Computed values

| crystal | space group | theory | calculated band gap [eV] |
|---|---|---|---|
| tetragonal Cs4Sn3PbBr12 | I4/m, #87 | DD-r2SCANH | 1.89 |